1. elementary step cyclo[C(CH2)CHCHCHCH]* → cyclo[C(CH)CHCHCHCH]* + H* on the Ir(111) surface: non-spin-polarized r2SCAN+rVV10//rev-vdW-DF2 in VASP (remark: the same calculation in rev-vdW-DF2 missed its lab check; these minima needn't be the lowest) ΔE‡_fwd relative to the local minimum adjoining the TS on the reactant side 1.101 eV, activation energy for the back reaction from the local minimum just after the saddle point 0.405 eV